First-principles data

Within r2SCAN, titanium interstitial at the 90° Shockley partial in elemental silicon in Fd3̄m, no. 227 (Burgers vector 1/6⟨112⟩, line along ⟨110⟩, glide plane (111), core structure: glide set, with the double-period reconstruction, one defect per 15.4 Å of line) (remark: not checked against measurements) is found to have a transition level above the bulk valence band (+1/0, in the bulk) of 0.69 eV. Nickel interstitial at the As-core 90-degree Shockley partial in gallium(III) arsenide in F4̄3m, no. 216 (Burgers vector 1/6⟨112⟩, line along ⟨110⟩, glide plane (111), core structure: glide set, with the double-period reconstruction, one defect per 16.0 Å of line) was studied in r2SCAN (remark: not checked against measurements; includes the potential of a charged line, which depends on the cell), where its transition level above the bulk valence band (-1/-3, at the core) equals 0.56 eV.